{"compound": "PbVAsO6", "space_group": "P312", "method": "hybrid DFT (HSE06)", "atomic volume [A^3/atom]": 12.7}
{"compound": "MnNi5P", "space_group": "P4/mmm", "system": "Cu_Ni (11-fold site), 1 in 20", "method": "DFT (r2SCAN)", "cell length a [Å]": 3.573, "unit-cell edge length c [Å]": 6.263, "⟨dNN⟩ (dopant site, 2-fold coordination) [Å]": 2.302, "per-atom volume change ΔV/V0 [%]": 0.638}
{"compound": "tetragonal TlS", "space_group": "I4/mcm", "system": "(100) facet, 7.7 Å film", "method": "r2SCAN+rVV10", "conduction band minimum below the vacuum level [eV]": 4.38}
{"compound": "Ba2HfS4", "space_group": "P2_1/m", "system": "neutral V_S (site 3 of 3), 28-atom cell, from the pure elements", "method": "DFT (LDA)", "remark": "doubtful: it includes the strain energy of another functional's geometry", "defect formation energy [eV]": 4.39}
{"compound": "Mg4CuZn", "space_group": "I422", "system": "(100) surface, 13.1 Å film", "method": "HSE12s", "remark": "doubtful: it includes the strain energy of another functional's geometry", "surface energy [J/m2]": 0.94}
{"compound": "Mg2SiO4", "space_group": "Fd-3m", "system": "Cd_Mg, 1 in 16", "method": "HISS", "calculated largest energy gap near the Fermi level [eV]": 7.302, "calculated energy gap between occupied and unoccupied states [eV]": 7.302, "expt.": "undoped Mg2SiO4 (forsterite, Pnma): optical gap 7.5 eV (single crystal, onset of absorption, possibly excitonic, band gap may be higher, optical transmission)"}
{"compound": "MgCuAs", "space_group": "P3m1", "system": "(11-20) facet, 8.2 Å film", "method": "DFT-PBEsol", "conduction band minimum below the vacuum level [eV]": 4.22}
{"compound": "bcc W", "system": "Pt_W, 1 in 32", "method": "DFT (r2SCAN)", "DOS near EF (about ±0.4 eV) [states/eV per atom]": 0.487}